Simulation summary

compound; case; functional; remark; result
otherwise hydrogen-covered silicon (110) surface; reaction Si3H8(g) → SiH(SiH3)2* + H* (dissociative adsorption) at two bonded surface atoms (bare Si and bare Si), slab model with a 1.25 nm² lateral cell; r²SCAN+rVV10; -; "ZPE(TS) − ZPE(adsorbed state) -0.02 eV; ZPE correction to the apparent activation barrier, measured from the separated reactants 0.00 eV; ZPE shift of the initial-state adsorption energy (before reaction) 0.03 eV; zero-point energy correction to the reaction energy from the separated reactants to the product 0.07 eV"
otherwise H-covered 4H-SiC(0001); reaction SiH3Cl(g) → SiH3* + Cl* (dissociative adsorption) at two neighbouring top atoms (bare Si and bare Si), 0.98 nm² cell; r²SCAN+rVV10; its electronic state is in doubt; "ZPE(TS) − ZPE(adsorbed state) -0.03 eV; ZPE correction to the apparent activation barrier, measured from the separated reactants -0.01 eV; ZPE shift of the initial-state adsorption energy (before reaction) 0.02 eV; zero-point energy correction to the reaction energy from the separated reactants to the product 0.05 eV"
chlorinated m-HfO2(-111) with 2.3 terminal and 6.9 bridging Cl per nm²; etch step *HfCl3 + *O + HF(g) + H2O(g) → *HfCl3-F + *O-H + H2O(g) (HF splitting its H-F bond over HfCl3 and O, with H2O as the proton's relay), periodic surface cell, 1.31 nm² in area; r²SCAN+rVV10; "includes the strain of a crowded layer; the saddle covers only a later part of the step"; "zero-point energy (ZPE) contribution to the barrier height, relative to the path's starting point -0.04 eV; zero-point vibrational energy correction to the TS energy, with separated reactants as the zero of energy 0.12 eV"
hydroxylated m-ZrO2(-111), OH_br density = 4.5 nm⁻² (br = bridging); "reaction O-H* + O-Zr(C5H5)(NMe2)2* → (O)2Zr(C5H5)(NMe2)* + HNMe2 (later ligand exchange; following O-H* + ZrCp(NMe2)3 → O-Zr(C5H5)(NMe2)2* + HNMe2; the grafted Zr is bonded to two O of the surface), slab model with a 1.33 nm² lateral cell"; r²SCAN+rVV10; -; zero-point energy correction to the activation energy -0.12 eV